GeBi₄Te₇ (P3̄m1, No. 164) / vdW-DF-cx / mean electron mass 0.11 m_e; vs lab value: electron mass = 0.27 m_e (298 K, conductivity mass, strongly degenerate n-type, plasma-edge reflectivity)
Na₄SnO₃ (Cc, No. 9), -2.4% biaxial strain parallel to (100), zero out-of-plane strain / PBEsol+D3(BJ) / mean electron mass 1.51 m_e
tetragonal BaTiO₃ (P4mm, No. 99), +3% biaxial strain parallel to (100), zero out-of-plane strain / LAK / mean electron mass 0.79 m_e; vs lab value: unstrained BaTiO3 (P4mm): electron mass = 6.5 m_e
ZrSnS₃Se (P3m1, No. 156) / r2SCAN+D3(BJ) / mean electron mass 0.57 m_e
HfSiC₂ (P3m1, No. 156) / revPBE / mean electron mass 0.60 m_e
Li6CdCl8 (Fm-3m) / DFT-PBEsol / mean electron mass 0.45 m_e
Al₄SiO₈ (C2/m, No. 12), at 1.5 GPa / DFT-r2SCAN / mean electron mass 0.42 m_e
PF₄Br (P4/nmm, No. 129) / DFT (LDA) / mean electron mass 0.56 m_e
orthorhombic GeS (Pnma), +1% uniaxial strain along [001] / rev-vdW-DF2 / mean electron mass 0.27 m_e
Sr₃Hf₂SnO₉ (P4/mmm, No. 123) / DFT-r2SCAN / mean electron mass 0.44 m_e
W₃MoO₁₂ (I4mm, No. 107), -0.8% [110] uniaxial strain / DFT-PBEsol (remark: doubtful) / mean electron mass 0.23 m_e
Cs₂SnI₆ (Fm3̄m, No. 225) / DFT-PBE (remark: doubtful: the gap is so narrow that the bands may be inverted) / mean electron mass 0.26 m_e
CdZn₅O₆ (Pmm2, No. 25) / DFT-PBE / mean electron mass 0.08 m_e
double perovskite Ca₂TiSiO₆, biaxial ε_∥ = +1.5%, (001) plane / r2SCAN+D3(BJ) / mean electron mass 1.13 m_e
BaAl₂SnO₆ (R32, No. 155), at 3 GPa / DFT-PBE / mean electron mass 0.19 m_e
Pb2TiHfO6 (P4/mmm), at 8 GPa / DFT-PBEsol (remark: doubtful) / mean electron mass 0.71 m_e
Sr₂ZrSnO₆ (P4/mbm, No. 127) / LAK / mean electron mass 0.39 m_e
Y2GeTiO6 (R32) / PW91 / mean electron mass 3.81 m_e
SnGeO4 (Pnc2), +3% biaxial strain in the (001) plane, other dimensions held / revTPSS / mean electron mass 0.14 m_e
Li₂TaNbO₆ (R3̄, No. 148), -0.5% [112̄0] uniaxial strain / DFT-PBEsol (remark: doubtful: the result may have an error that comes from the set-up or the analysis) / mean electron mass 0.60 m_e
NaAuRe2O8 (I-4) / DFT-PBEsol / mean electron mass 0.71 m_e
BeIn2P2S (P-6m2), on the lattice of BeLu2P2S / DFT-r2SCAN (remark: doubtful: the gap is so narrow that the bands may be inverted) / mean electron mass 0.38 m_e
Hf₃Zr₂S₁₀ (C2/m, No. 12), uniaxial [010] strain of +2%, laterally clamped / PBE+D3(BJ) (remark: doubtful) / mean electron mass 0.61 m_e
Ti₂N₂O (Cmc2₁, No. 36), biaxial ε_∥ = +1.5%, (010) plane / AM05 / mean electron mass 0.98 m_e
In₂GaAlAs₃P (Cm, No. 8), biaxial ε_∥ = +2.4%, (001) plane / DFT-r2SCAN / mean electron mass 0.06 m_e
Sc₂InGaO₆ (R3, No. 146), -2% [0001] uniaxial strain / DFT-PBE / mean electron mass 0.39 m_e
Mo₄SSeTe₆ (Pm, No. 6), +0.75% [010] uniaxial strain / rev-vdW-DF2 / mean electron mass 0.57 m_e
SiO2 (Fd-3m), +1.2% uniaxial strain along [001] / DFT-r2SCAN / mean electron mass 0.60 m_e; vs lab value: SiO2 (amorphous): electron mass = 0.5 m_e (film, tunnelling effective mass, thermally grown thin oxide, Fowler-Nordheim tunnelling)
GeBiSbTe₄, atomically thin sheet, uniaxial strain ε_xx = +1.5%, x ∥ shortest lattice vector / DFT (LDA) (remark: doubtful: the gap is so narrow that the bands may be inverted) / mean electron mass 0.10 m_e
Ba₂ZrTiO₆ (Pmm2, No. 25), biaxial ε_∥ = -1.5%, (001) plane / DFT-PBE / mean electron mass 0.73 m_e
CuBiSCl₂ (Cmcm, No. 63) / PBE+D3(BJ) / mean electron mass 0.43 m_e
BN (Fmm2, No. 42), +2.4% [100] uniaxial strain / GFN1-xTB (tight binding) / mean electron mass 0.97 m_e